Al3ZnCu2PS5 (P-4, no. 81) was studied in r²SCAN, where its density equals 3.40 g/cm^3, its formation energy with respect to competing phases equals 8 meV atom⁻¹ and its cohesion energy equals 4.11 eV per atom.
Zn2Li5N3 (R3m, no. 160) was studied in r²SCAN, where its density equals 3.47 g/cm^3, its formation energy with respect to competing phases equals 17 meV atom⁻¹ and its cohesion energy equals 2.96 eV per atom.
ordered Ga0.5Al0.5N (F-43m, no. 216) was studied in r²SCAN, where its density equals 4.75 g/cm^3, its formation energy with respect to competing phases equals 20 meV atom⁻¹ and its cohesion energy equals 5.12 eV per atom.
Zr24CaNa9N36 (P2/m, no. 10) was studied in r²SCAN, where its density equals 5.22 g/cm^3, its formation energy with respect to competing phases equals 36 meV atom⁻¹, its cohesion energy equals 6.18 eV per atom and its electronic DOS g(E_F) equals 0.22 per eV per atom.